Compound & Space group & Method & Hole mass (harmonic mean over directions) [m_e] & Shear modulus (Hill average) [GPa] & Young's modulus (Hill average) [GPa] & Elastic constant C11 [GPa] & Elastic constant C12 [GPa] \\
\hline
Sr2PtH4 & I4/mmm & optB88-vdW & 0.557 & 25.21 & 63.90 & 91.03 & 20.46 \\